Calculated properties

crystal, symmetry, system, method, ionization energy [eV], expt.
zinc-blende HgSe, F-43m, "(110) surface, 4.3 Å film", r2SCAN, 5.6, HgSe (F-43m): ionisation energy = 5.8 eV (photoelectric threshold)